Computed values

Hf2Zr2SnS10 [P-3m1]
functional: r2SCAN+rVV10
theoretical energy band gap: 1.05 eV

CsI₃Sr [P1]
functional: PBE0@PBE
theoretical energy band gap: 5.32 eV

O₄SiSn [Cmmm], ε_biax = +1.5% in the (010) plane
functional: GW (G0W0 from LDA)
theoretical energy band gap: 3.80 eV

Y8O8STe3 [P4/mmm]
functional: HSE06@PBE
theoretical energy band gap: 1.73 eV

CdZnS2 [P3m1]
functional: DFT (PBEsol)
theoretical energy band gap: 1.32 eV

PbSnTe₂ [P4/mmm], uniaxial [100] strain of -0.75%
functional: DFT (PBEsol)
theoretical energy band gap: 0.00 eV

CoO2, sheet
functional: DFT (PBEsol)
theoretical energy band gap: 0.00 eV

InN
functional: hybrid DFT (HSE06)
theoretical energy band gap: 0.56 eV
experimental value: band gap 0.69 eV (wurtzite, 0 K)